First-principles data

We ran HSE06+D3(BJ) on an S vacancy with added F near the interface of amorphous HfO2 on monolayer WS2 (1.5 Å into the monolayer WS2 from interface 1) (remark: one site in one model; this method missed its lab check) and found that its Fermi contact coupling of 183W at the atom carrying the most spin, charge state 0 is 13.2 MHz.